Computed values

transition-state theory on HSE06-D3(BJ)//r2SCAN+rVV10 gives the etch step (*O)2HfF2 + HCl(g) → (*O)HfClF2···*OH (HCl adding across the Hf-O back bond; once the site has reacted with 1 HF; Hf in place of the reacting Si atom; the site also has a dative bond to *OH) on α-cristobalite SiO2(101) with 4.9 single silanols per nm² (1.63 nm² cell) (remark: r2SCAN+rVV10 missed its lab check on barriers) a log10 reaction rate (s⁻¹ per free site, from gas, 1 Torr, 250 °C) of 4.3, a log10 reaction rate (s⁻¹ per free site, from gas, 1 Torr, 600 °C) of 3.7, a log10(k/s⁻¹) for barrier crossing from the adsorbed state at 25 °C of 10.0, a log10(k/s⁻¹) for barrier crossing from the adsorbed state at 250 °C of 11.0 and a log10(k/s⁻¹) for barrier crossing from the adsorbed state at 600 °C of 11.6.
transition-state theory on r2SCAN+rVV10 predicts that the etch step (*Si)3Si(CH3) + HF(g) → (*Si)2SiF(CH3) + *SiH (HF breaking the Si-Si back bond) on CH3-passivated Si(111) with one CH3 per outermost Si atom (simulation cell of 1.15 nm²) (remark: this method missed its lab check on barriers; a lower path may exist) has a log10 reaction rate (s⁻¹ per free site, from gas, 1 Torr, 25 °C) of -32.8, a log10 reaction rate (s⁻¹ per free site, from gas, 1 Torr, 250 °C) of -17.6, a log10 reaction rate (s⁻¹ per free site, from gas, 1 Torr, 600 °C) of -9.3 and a log10(k/s⁻¹) for barrier crossing from the adsorbed state at 25 °C of -26.4.